DFT results

With HSE03, we obtain for Mg₄Na₄SbP₃ (space group Cm) (remark: doubtful: it includes the strain energy of another functional's geometry) a mixing energy relative to NaMgP and NaMgSb in the P63mc structure of 22.33 meV atom⁻¹.